Calculated properties

* amorphous SiO2 with 4.1 OH per nm², reaction MoF6 → MoF5* + F* at a full inhibitor layer of (dimethylamino)trimethylsilane (bound by SiMe3(NMe2) + H* → SiC3H9* + C2H7N; 2.8 per nm²), 1.45 nm² cell: r2SCAN+rVV10 (remark: not checked against measurements; from a constrained structure, not a true saddle; includes a rearrangement of the surface; one patch of a glass that a learned potential made; the slab has a lower form) TS energy relative to separated reactants 0.52 eV, activation energy from the adsorbed state 0.88 eV